DFT results

GGA-PBEsol gives substitutional Ni on the Fe site in ilmenite FeO3Ti (on 1 of 8 sublattice sites) (remark: doubtful) a substitution energy of 0.7 eV.
GGA-PBE gives the (11-20) surface plane of ZnSiP2 (zinc silicon diphosphide) [R3m] (3.8 Å slab) a computed smallest direct gap of 1.569 eV. Measurements on bulk ZnSiP2 (chalcopyrite, I-42d) find a smallest direct gap of 2.98 eV (A transition, pseudodirect material).
GGA-PBE gives the (110) surface plane of InGa2P3 (indium gallium phosphide) [Cmc21] (3.9 Å slab) a surface energy of 0.5 J/m².
optB88-vdW predicts that TiSn2SiO8 [C2/m] has a formation energy of -2.3 eV per atom.